{"compound": "BNB adsorbate on Ru(10-15)", "method": "rev-vdW-DF2", "remark": "this method missed its lab check", "energy of formation from BH₃(g), NH₃(g) and H₂(g) [eV]": -4.00}